HSE run on 2H-copper aluminum dioxide, tantalum substituting for copper (Ta_Cu), 25% Ta (remark: doubtful: the moment doesn't fit the electron count, so bands are partly filled on this k-mesh) finished: theoretical ε(lowest unoccupied) − ε(highest occupied) = 0.000 eV, net spin magnetisation per cell = 0.625 Bohr magnetons, maximum site-projected spin moment = 0.392 Bohr magnetons